Computed values

r²SCAN predicts that Mg2Rh4SnGe (P4/mmm) has a shear modulus of 59.0 GPa, a Young's modulus of 159 GPa, a Poisson ratio of 0.35, a density of 9.21 g/cm³, a hydrostatic bulk modulus of 174 GPa and a universal anisotropy index of 2.3.
r2SCAN+U gives Sr5Cr3O12F (P21) a net moment of 0.14 μB per atom.
HSE06 gives GaIrS (Pmn21) a calculated least direct gap of 1.56 eV, a calculated band gap with spin-orbit coupling of 1.08 eV and a calculated least direct gap with spin-orbit coupling of 1.26 eV.
r²SCAN predicts that Sr3GaN3 (Pnma) has a field gradient Vzz (Ga) of -5.85 ×10²¹ V/m², a field gradient's asymmetry (Ga) of 0.06, a quadrupole coupling size (Ga) of 24.2 MHz and a highest NQR line (Ga) of 12.1 MHz.
r²SCAN predicts that the 193Ir Mössbauer spectrum of V2Rh6Ir (C2/m) has an isomer shift against Ir metal (Ir) of 1.31 mm/s.
HSE06 gives LaAuTe2 (P-421m) a calculated least direct gap of 1.00 eV, a calculated band gap with spin-orbit coupling of 0.76 eV and a calculated least direct gap with spin-orbit coupling of 0.76 eV.
r²SCAN gives Hf2Co3Ru (R-3m) a unscreened plasma energy of free electrons of 3.75 eV, a least unscreened plasma energy over polarisations of 3.65 eV, a lowest plasmon of 16.72 eV, a sunlight absorbed by an opaque piece of 37 %, a daylight through a 10 nm film of 14 % and a width of hyperbolic range of 0.00 eV.
r²SCAN gives Y4In3Al (P4/mmm) an energy of formation of -0.56 eV per atom.